Simulation summary

## bare Rh(111), surface Rh atom (bonded to 9 Rh, and to Zr of the adsorbate; 0.1 Å below the adsorbate-free surface's top heavy atom) beside intact adsorbed ZrCl4, coverage 1.01 per nm²
PBEsol ΔSCF on r²SCAN+rVV10 geometries results
remark: its lab check passed, but had no case like this
core-level Rh 3d5/2 binding energy (from the Fermi level, calibrated to one measured line): 307.05 eV
core-level Rh 3d5/2 binding-energy shift (relative to the substrate's own line): -0.17 eV